Computed values

amorphous InGaZnO4 (cooled at 3 K/ps), In atom (bonded to 6 O at 2.12 to 2.49 Å), defect-free, quenched sample 1
functional: HSE06 on r²SCAN geometries
remark: such values missed their lab check, which had only other elements; a learned potential made the glass
indium-115 quadrupolar coupling C_Q: -203 MHz